zincblende Si0.5Ge0.5 (F-43m), pressure: 1 GPa by DFT-LDA => lattice parameter a 5.475 Å, crystal density 4.075 g/cm^3, mean nearest-neighbour distance 2.371 Å, shortest bond length from Si to its first coordination sphere 2.371 Å, maximum distance from Si to its first-shell neighbors 2.371 Å, relative volume change -1.114 %
Y3TaO7 (Cmcm) by HSE06@PBE => computed direct band gap 5.471 eV
ordered Hg0.5Zn0.5S (P3m1) by SevenNet-0 (machine-learned potential) => elastic stiffness c44 16.55 GPa, Poisson's ratio (Hill) 0.344, polycrystalline longitudinal elastic wave velocity vl 3.654 km/s, shear sound speed (polycrystalline) 1.780 km/s, ΘD (elastic) 207.9 K
ordered In0.5Ga0.25Al0.25As (R3m) by SevenNet-l3i5 (machine-learned potential) => formation enthalpy -0.31 eV per atom
LaPd2 (P6/mmm), biaxial ε∥ = +2%, (0001) plane by DFT (PBEsol) => lattice strain Δd/d0 of the (0001) planes -2.691 %
face-centered cubic silver by rSCAN => density of electronic states g(E) within roughly 0.4 eV on either side of the Fermi level 0.260 states/eV per atom
NbW3S8 (P-6m2), ε_[0001] = -2%, uniaxial by PBE+D3(BJ) => volume 17.3 Å³/atom
ordered InSb0.2As0.8 (Cm) by SevenNet-l3i5 (machine-learned potential) => shear modulus (VRH average) 18.94 GPa, Hill Young's modulus EH 49.80 GPa
ordered Cs0.5K0.5Cl (R-3m), pressure: 2 GPa by DFT (PBE) => volume 34.1 Å³/atom
WO2 (tungsten dioxide) (Cmc21), in the HfO2 lattice by DFT (PBEsol) => mean nearest-neighbour distance 2.197 Å, average W-site bond length (7 nearest neighbors) 2.198 Å
ordered Zr0.5Ti0.5N (P-6m2), biaxially strained by +1.5% in the (0001) plane, cell otherwise fixed by DFT (PBEsol) => lowest q = 0 optical phonon frequency ν_opt (minus sign if imaginary) 198.8 cm^-1
ordered Ga0.5Al0.5P (Pmn21), biaxial ε∥ = +3%, (001) plane by DFT (PBE) => strain-induced change in total energy 14.27 meV atom⁻¹, average in-plane stress (tensile positive) 3.534 GPa